Ca4SOF4 (C2/m) by DFT (r2SCAN) (remark: doubtful) → hole mass (harmonic mean over directions) 1.316 m_e
Be2Na2SbAs (P-6m2), superlattice with 1/1 periodicity by DFT-LDA → hole mass (harmonic mean over directions) 0.309 m_e, shear modulus (Hill average) 31.17 GPa, Young's modulus (Hill average) 75.67 GPa, highest zone-centre vibration of the computed cell 632.7 cm⁻¹, Poisson's ratio (Hill average) 0.214, longitudinal speed of sound in a polycrystal 4.847 km/s
Ca4CsP2As (P4/mmm) by DFT (r2SCAN) → hole mass (harmonic mean over directions) 0.587 m_e
Zn3PbTeS3 (Pm) by DFT (r2SCAN) → hole mass (harmonic mean over directions) 0.915 m_e, highest zone-centre vibration of the computed cell 313.4 cm⁻¹
NaYAs2O7 (C2) by r2SCAN+D3(BJ) (remark: doubtful) → hole mass (harmonic mean over directions) 3.692 m_e
Al5N2PAs2 (Cm) by r2SCAN+SOC → hole mass (harmonic mean over directions) 0.450 m_e
Hg3ZnS3Se (Pm) by TASK → hole mass (harmonic mean over directions) 0.260 m_e
GaAlTe3 (P2_1/m) by rVV10 → hole mass (harmonic mean over directions) 0.398 m_e
LiAg2AsTe4 (I-4) by hybrid DFT (HSE06) → hole mass (harmonic mean over directions) 0.246 m_e
ZnPtTaLi (F-43m) by DFT (PBEsol) → hole mass (harmonic mean over directions) 0.310 m_e, shear modulus (Hill average) 79.70 GPa, Young's modulus (Hill average) 207.7 GPa, elastic constant C11 225.1 GPa, elastic constant C12 151.4 GPa
TiSi2C3 (P6_3mc) by TASK → hole mass (harmonic mean over directions) 0.587 m_e
CdZnBe4Se6 (P1) by DFT (PBEsol) → hole mass (harmonic mean over directions) 0.352 m_e, shear modulus (Hill average) 38.40 GPa, Young's modulus (Hill average) 97.56 GPa, highest zone-centre vibration of the computed cell 523.5 cm⁻¹, energy of mixing from Be2ZnSe3 and Be2CdSe3 in the Cc structure 4.776 meV/atom, Poisson's ratio (Hill average) 0.270
Al3InPSb3 (R3m) by DFT-LDA → hole mass (harmonic mean over directions) 0.157 m_e
AlAuSSe (I2_12_12_1) by hybrid DFT (HSE06) (remark: doubtful) → hole mass (harmonic mean over directions) 0.632 m_e
Na7BiO6 (R3) by DFT (PBEsol) (remark: doubtful) → hole mass (harmonic mean over directions) 7.916 m_e
BaSrMoWO8 (I-4m2) by WC (remark: doubtful) → hole mass (harmonic mean over directions) 2.485 m_e